Within DFT-PBEsol, HfGeSn$_{2}$O$_{8}$ (I$\bar{4}$m2) is found to have a hole mass (harmonic mean over directions) of 1.545 m_e.
A neutral S vacancy in CdZn2STe2 (Cm) (36-atom cell) was studied in DFT-PBEsol, where its theoretical widest gap near the Fermi level equals 1.057 eV and its theoretical gap between filled and empty levels equals 1.057 eV.
Within PBE+D3, the (010) surface of Al3InP2Sb2 (Cm) (10.6 Å film) is found to have an ionization energy of 5.14 eV.
Within PET-MAD-S 1.6+D3(BJ) (machine-learned potential), ordered Cd$_{0.75}$Zn$_{0.25}$S (P$\bar{4}$3m) is found to have a highest zone-centre vibration of the computed cell of 313.7 cm⁻¹.
Ta substituting for Zr (4-fold site) in Zr3GeO8 (I-42m) (1 in 6) was studied in RPBE, where its net spin moment of the cell equals 1 μB and its largest spin moment on one atom equals 0.274 μB.
Within DFT-PBEsol, a neutral Ge vacancy in Mg2GeSiO6 (R3) (40-atom cell) is found to have a net spin moment of the cell of 4 μB and a largest spin moment on one atom of 0.340 μB.
ordered Ga$_{0.8}$Al$_{0.2}$P (Imm2) was studied in DFT-PBEsol, where its energy of formation equals -0.44 eV/atom.
Experimentally, CdS (P63mc) has a band gap of 2.42 eV (bulk). wurtzite cadmium sulfide was studied in PBE0@PBE, where its theoretical smallest direct gap equals 2.706 eV.
Within PBEsol+D3, ordered AlTe$_{0.25}$Se$_{0.5}$S$_{0.25}$ (P3m1) is found to have a theoretical widest gap near the Fermi level of 0.527 eV and a theoretical gap between filled and empty levels of 0.527 eV.
$\mathrm{Bi_{Ta}}$ in TaMoS$_{3}$Te (P3m1) (1 of 4 replaced) was studied in PBE+D3(BJ), where its substitution energy equals 4.49 eV.
Within rev-vdW-DF2, a 2D form of ordered GeTe$_{0.5}$Se$_{0.5}$ (Pmc2$_{1}$) (2-layer) (remark: doubtful: the cells may differ in a second way, such as a distortion that only some of them made, so their differences needn't come from the stated change) is found to have a mean electron mass of 0.15 m_e.
Within DFT-PBEsol, the (11$\bar{2}$0) surface of In$_{3}$P$_{2}$As (P3m1) (4.2-Å-thick slab) is found to have a mean distance to the nearest neighbour of 2.507 Å, a distance between the film's outermost nuclei of 2.834 Å and a shortest distance between two atoms of 2.483 Å.
Within DFT-PBE, TiSiO4 (Pmn21) is found to have a lattice constant a of 2.828 Å, a lattice constant b of 8.979 Å and a lattice constant c of 4.419 Å.
When RbBr (Fm-3m) is measured, the band gap is 7.4 eV (rocksalt). rock-salt RbBr (Fm-3m) was studied in DFT-PBEsol, where its theoretical widest gap near the Fermi level equals 4.253 eV and its theoretical gap between filled and empty levels equals 4.253 eV.
Within DFT (r2SCAN), the (11$\bar{2}$0) surface of CuPt-type In$_{0.5}$Ga$_{0.5}$P (8.0-Å-thick slab) is found to have a mean distance to the nearest neighbour of 2.386 Å, a distance between the film's outermost nuclei of 6.762 Å and a shortest distance between two atoms of 2.320 Å.
In the lab, bulk MgO (rock-salt, Fm-3m) shows a band gap of 8.0 eV (approximate value). The (001) surface of B1 magnesium oxide (6.4-Å-thick slab) was studied in PBE+D3, where its theoretical band gap equals 3.51 eV.
The (110) surface of Heusler Co2MnSi (Fm-3m) (3.9 Å film) was studied in DFT-PBEsol, where its surface energy equals 2.49 J/m2.
The (010) surface of Ni2GeSi (Pmc21) (17.2 Å film) was studied in DFT (LDA), where its work function equals 4.45 eV.
The (100) surface of Hf$_{4}$CN$_{2}$ (I$\bar{4}$m2) (9.0-Å-thick slab) was studied in DFT-PBEsol, where its density of states within about 0.2 eV of the Fermi level equals 0.452 states/eV per atom.
ordered Ge$_{1.5}$Si$_{1.5}$N$_{4}$ (Pm) was studied in mBJ, where its theoretical band gap equals 4.46 eV.
Within GW (G₀W₀@PBE), ordered BeSe$_{0.25}$S$_{0.75}$ (P$\bar{4}$3m) is found to have a theoretical band gap of 3.86 eV.
The (010) surface of ordered Sn$_{0.5}$Ge$_{0.5}$N (Ima2) (7.7-Å-thick slab) was studied in HSE06+D3(BJ), where its theoretical smallest direct gap equals 2.539 eV.
$\mathrm{V_{O}}^{×}$ (site 3 of 4) in ordered Sn$_{0.25}$Ge$_{0.5}$Si$_{0.25}$O$_{2}$ (P2) (24-atom supercell, referenced to the pure elements) was studied in MACE-MPA-0 (machine-learned potential), where its defect formation energy equals 3.90 eV.
$\mathrm{Sn_{Ge}}^{×}$ (site 6 of 6) in ordered Sn$_{0.1}$Ge$_{0.6}$Si$_{0.3}$ (R3m) (30-atom supercell, referenced to the pure elements) was studied in DFT-PBE (remark: doubtful: it relaxed to a cell whose proportions differ from the given one's by over 8%), where its defect formation energy equals 0.25 eV.